Calculated properties

## solid Ti2(dmae)4(C2H4O2)2 (C2H4O2 has SMILES [O-]CC[O-]), molecular solid crystallizing in P-1, primitive cell containing 1 formula unit
rev-vdW-DF2 results
shortest intermolecular d(Ti···C): 4.36 Å